Computed values

- GaCuZr4 [P4/mcc, #124]: MACE-MPA-0 (machine-learned potential) V/N 19.9 Å3/atom
- CaAuZn2 [Cmcm], (010) surface, 9.9 Å film: DFT (PBEsol) vacuum work function 2.90 eV
- Sr2Ir4SnSb3 [P-4m2]: r2SCAN+SOC average DOS within approximately ±0.4 eV of the Fermi level 0.509 states/eV per atom
- BaAl2S4 (barium thioaluminate) [I422, #97], (100) surface plane, t_film = 7.7 Å: BEEF-vdW (remark: doubtful: it includes the strain energy of another functional's geometry) surface energy 0.28 J m⁻²